the reaction AlH(CH3)2Cl* → Al(CH3)2Cl* + H* on Al-terminated θ-CuAl2(001) | r²SCAN+rVV10//rev-vdW-DF2 (remark: this method puts whole depositions too far uphill; an adsorbate has partly split) | reaction energy with each species adsorbed separately: 0.22 eV
otherwise hydrogen-terminated Si(110) surface, reaction Sb(CH3)3(g) → Sb(CH3)2* + CH3* (dissociative adsorption) at two bonded surface atoms (bare Si and bare Si), 1.25 nm² cell | rev-vdW-DF2//r²SCAN+rVV10 (remark: r2SCAN+rVV10 missed its lab check on barriers) | surface reaction barrier from the adsorbed reactant, E$_{act}$: 1.75 eV | relative energy of the transition state (zero = separated reactants): 0.60 eV | reverse barrier: 3.04 eV
CCH$_2$CH$_2$C* + O* → CCH$_2$CHC* + OH* step on the (211) surface of Ir | RPBE//rev-vdW-DF2 (remark: not checked against measurements) | reaction energy with each species adsorbed separately: 0.24 eV
Si-H cleavage reaction between the HF$_2$⁻ anion and the native oxide layer on Si in aqueous media (cluster model: Si(OSiH$_3$)(SiH$_3$)$_2$-H), 3 further explicit waters, etchant at 1 mol/L, associative path | ωB97M-V/SMD//B3LYP-D4 (remark: this method missed its lab check; rough, as its top isn't a saddle) | ΔG‡(25 °C, largest rise from reactants or any earlier minimum): 84.0 kJ mol⁻¹ | base-10 logarithm of the per-bond Eyring rate in s⁻¹ at 25 °C and an etchant concentration of 1 mol L⁻¹: -1.9 | log k$_2$ (Eyring, per bond, k$_2$ in M⁻¹ s⁻¹, 25 °C, infinite dilution): -1.9
one Zr atom on free-standing monolayer 1H-TaS2 with one S vacancy in the upper face, where it lands from above | rev-vdW-DF2 | Bader partial charge of zirconium: 1.16 e | site-projected moment of Zr (Hirshfeld scheme): 0.00 Bohr magnetons | total spin magnetic moment: 0 Bohr magnetons | closest Zr–S distance: 2.43 Å | closest Zr–Ta distance: 2.84 Å
α-quartz SiO$_2$(0001) with 9.7 OH per nm², all in geminal Si(OH)2 pairs, etch step (*O)2SiF2 + HF(g) + HF(g) → (*O)SiF3 + *OH + HF(g) (HF breaking the Si-O back bond, with a second HF as the proton's relay), 1.44 nm² cell | r²SCAN+rVV10 | zero-point-energy correction to the reactant co-adsorption energy before reaction: 0.16 eV | zero-point correction to ΔE$_r$, non-interacting reactants to non-interacting products: 0.10 eV
isolated neutral Mo–Sn atom pair, lowest electronic state found, classical scattering by the repulsive part of the potential, by centre-of-mass energy | scalar-relativistic r²SCAN (remark: not checked against measurements) | diffusion cross section at 100 eV: 5.37 Å² | diffusion cross section at 300 eV: 3.35 Å² | diffusion cross section at 1000 eV: 1.87 Å² | diffusion cross section at 3000 eV: 1.02 Å²
ferroelectric LiNbO3 in R3c, interstitial Cr | r²SCAN with HSE06 band edges (remark: a lower state may be missing; a further charge may be stable) | q$_{min}$ (lowest stable charge state): 1 e
amorphous phase of InGaZnO$_4$ (270 K/ps quench), In atom (neighbours O at 2.08, 2.11, 2.13 and 2.48 Å; H at 1.85 Å; nearest metal Ga at 3.03 Å; 1.85 Å from the defect) at an O vacancy holding one H (charge -1; as H on metal; the missing O was bonded to 2 In and 1 Ga; nearest metals Ga at 1.6 Å, In at 2.1 Å, In at 2.7 Å, Ga at 3.5 Å and Ga at 3.6 Å) | HSE06 on r²SCAN geometries (remark: such values missed their lab check, which had only other elements; a learned potential made the glass; it may ionize in a larger cell; metals trap two of the electrons, and in HSE06 such forms are almost never as stable as charge +1) | QCC C_Q for In-115: -144 MHz | asymmetry η$_Q$ of the quadrupole coupling tensor: 0.76
α-Al2O3 in R-3c, interstitial Rh, charge -1, atom: O with 4 Al at 1.85 to 2.33 Å, 1 Rh at 2.00 Å and 2 O at 2.17 to 2.34 Å, part of the defect | DFT-r2SCAN | O Bader charge q (ground state): -1.50 e | Δq$_{Bader}$(O) relative to the pristine bulk: 0.17 e
bare (0001)-oriented cobalt surface, ordered monolayer of the phosphonic acid C12H27O3P (R-PO(OH)2 → RPO3* + H2, R = dodecyl), 3.81 molecules per nm², 1 per cell | optB88-vdW on rev-vdW-DF2 geometries (remark: not checked against measurements; noisy by about 0.05 eV) | substrate workfunction (WF) before SAM deposition: 5.23 eV
zinc-blende BP, Co$_{B}$, charge +1, 1 unpaired electron, no free-carrier scattering, 1e20 defects/cm³ | r²SCAN + T-matrix and Boltzmann transport (remark: this method missed its lab check on dopants that give free carriers; leaves out scattering by the defect's spin or reorientation; rough, as its spin state depends on the k-points) | defect contribution to the mean phonon scattering rate at 1.5 THz: 1.8 ns⁻¹ | defect contribution to the mean phonon scattering rate at 2 THz: 8.7 ns⁻¹ | defect contribution to the mean phonon scattering rate at 3 THz: 420 ns⁻¹ | defect contribution to the mean phonon scattering rate at 4 THz: 180 ns⁻¹ | defect contribution to the mean phonon scattering rate at 6 THz: 220 ns⁻¹ | defect contribution to the mean phonon scattering rate at 8 THz: 150 ns⁻¹
gas-phase dissociative ionization e⁻ + SiF2(OiPr) → SiF(OiPr)⁺ + F + 2 e⁻ | ωB97M-V//ωB97X-D3(BJ) (remark: not checked against measurements) | thermodynamic energy threshold E$_{thr}$ at 0 K: 13.56 eV
gaseous SiH2F, name: fluorosilyl radical | r²SCAN-D4//ωB97X-D3(BJ) | adiabatic ionization energy (AIE): 8.26 eV
EtNH2 adsorbed on β-Si3N4(0001) with 6.0 NH2 and 6.0 NH per nm², coverage 0.67 per nm², intact | HSE06-D3//r²SCAN+rVV10 (remark: not checked against measurements) | binding energy to the surface (negative if bound): -0.40 eV
the gas-phase dissociative ionization e⁻ + AlMe3(SMe2) → AlMe2(SMe2) + CH3⁺ + 2 e⁻ | CCSD(T)//ωB97X-D3(BJ) (remark: not checked against measurements) | thermodynamic energy threshold E$_{thr}$ at 0 K: 13.40 eV